Computed values

MACE-MPA-0 (machine-learned potential) run on orthorhombic FeCoB2 (space group #38), (010) surface, film thickness 4.3 Å finished: surface energy per unit area = 2.7 J/m^2
GGA-PBEsol run on Cd2SSe (space group P3m1) finished: atomic volume = 26 A^3/atom
r²SCAN run on trigonal ordered CdTe0.125Se0.875 (space group #156) (remark: doubtful: it includes the strain energy of another functional's geometry) finished: mixing enthalpy with respect to P63mc CdTe and P63mc CdSe = 6.022 meV per atom
PBE+D3(BJ) run on InGaPAs (space group R3m), neutral In vacancy, 28-atom cell (remark: doubtful) finished: total spin moment ms of the cell = 0.471 Bohr magnetons, largest atomic spin magnetic moment = 0.140 Bohr magnetons
HSE06@PBE run on monoclinic ordered InSe0.5S0.5 (space group #8), 2D slab, 1L finished: calculated E_gap = 2.5 eV
LDA run on Mg2PBr (space group R3m), (11-20) surface, 16.9 Å film (remark: doubtful: it includes the strain energy of another functional's geometry) finished: surface energy per unit area = 0.4 J/m^2
MACE-MPA-0 (machine-learned potential) run on MnP-type CrP (space group Pnma), (010) surface, 9.1 Å film finished: surface energy per unit area = 1.9 J/m^2
PET-OMat-S (machine-learned potential) run on orthorhombic PdNiGeSi (space group #31) finished: bulk modulus = 136 GPa
GGA-PBE run on AgBiS2 (space group R-3m), (11-20) surface, 4.1 Å film finished: calculated E_gap = 2.2 eV [lab value: bulk AgBiS2 (phase not stated): band gap = 0.9 eV (reflectivity)]
GGA-PBE run on tetragonal BeCdSn2P4 (space group #82), point defect Ga_Sn (site 1 of 2), 1/8 substitution finished: ΔE_sub = -0.1 eV
optB88-vdW run on Bi2O2Se (space group I4/mmm), (101) surface, 7.4 Å film finished: conduction band minimum below the vacuum level = 3.1 eV
r²SCAN run on tetragonal MnCoAl2 (space group #123), (110) surface, film thickness 7.9 Å (remark: doubtful) finished: work function Φ = 4.7 eV